Simulation summary

| formula | space group | case | method | remark | result |
|---|---|---|---|---|---|
| rhombohedral Ru₃Te₈ | R-3 | neutral Ruᵢ center, 33-atom cell | r2SCAN | - | largest shift of a host atom 0.085 Å |
| La4Cu8As5P | C2 | - | HSE06 | doubtful: the cells may differ in a second way, such as a distortion that only some of them made, so their differences needn't come from the stated change | density of states within about 0.4 eV of the Fermi level 0.330 states/eV per atom |
| trigonal Ba₃Sr₂In₄ | P-3m1 | - | HSE06 | - | calculated band gap 0.00 eV |
| SrGaSb | Pnma | (010) surface, 9.7 Å film | HSE06 | - | calculated smallest direct gap 0.227 eV |
| orthorhombic ordered MoS₁.₅Te₀.₅ | Pmc2₁ | sheet, 1 layer | rVV10 | doubtful | ionization potential 6.11 eV |
| orthorhombic MgO (magnesia) | Ibam | N_O center (site 1 of 3), 1 in 24 | LDA | - | net spin moment of the cell 1 μB; largest spin moment on one atom 0.686 μB |
| cubic LiTcF₆ | Fm-3m | neutral Hᵢ center, 32-atom cell | BLYP | - | density of states within about 0.4 eV of the Fermi level 0.976 states/eV per atom |
| MgCd2S3 | P3m1 | Ga substituting for Cd (site 4 of 4), 1 in 12 | PBEsol+D3(BJ) | - | calculated widest gap near the Fermi level 1.283 eV; calculated gap between filled and empty levels 0.000 eV |